Simulation summary

BaAgNaSe2 (Cmme) was studied in LDA (remark: doubtful: it includes the strain energy of another functional's geometry), where its E_f equals -1.02 eV/atom.